First-principles data

A Si_Al-Ti_Al pair in wurtzite aluminum nitride (charge -1, spin 3/2, about C1 symmetry, nucleus: Ti with 4 N at 2.07 to 2.24 Å, part of the defect and with the most spin) was studied in HSE06 (remark: transition-metal guests' couplings missed their lab check; much of the isotropic part may be the PAW potential's error; the orbital term is left out, and may be large), where its principal titanium-47 hyperfine parameter closest to zero equals 7.04 MHz, its intermediate-magnitude principal value of the ⁴⁷Ti hyperfine tensor equals 11.0 MHz, its largest-magnitude principal value of the ⁴⁷Ti hyperfine tensor equals 14.0 MHz and its core-polarization (CP) term of the ⁴⁷Ti contact hyperfine interaction equals 31.5 MHz.
Within HSE06, Y on Ti's site next to Y on Ti's site in anatase TiO2 (I41/amd) (charge -1, spin 1/2, about C1 symmetry, nucleus: Ti with 6 O at 1.80 to 2.25 Å, 2.25 Å from the atom with the most spin) is found to have a principal titanium-47 hyperfine parameter closest to zero of 1.71 MHz, an intermediate-magnitude principal value of the ⁴⁷Ti hyperfine tensor of 1.91 MHz, a largest-magnitude principal value of the ⁴⁷Ti hyperfine tensor of 1.98 MHz and a core-polarization (CP) term of the ⁴⁷Ti contact hyperfine interaction of -0.48 MHz.
Within HSE06, a Ti_Mg-V_Mg pair in rock-salt magnesia (charge -1, spin 1/2, about Cs symmetry, nucleus: Ti with 6 O at 1.95 to 2.17 Å, part of the defect and with the most spin) (remark: transition-metal guests' couplings missed their lab check; much of the isotropic part may be the PAW potential's error; the orbital term is left out, and may be large) is found to have a principal titanium-47 hyperfine parameter closest to zero of 26.7 MHz, an intermediate-magnitude principal value of the ⁴⁷Ti hyperfine tensor of 26.8 MHz, a largest-magnitude principal value of the ⁴⁷Ti hyperfine tensor of 79.3 MHz and a core-polarization (CP) term of the ⁴⁷Ti contact hyperfine interaction of 60.0 MHz.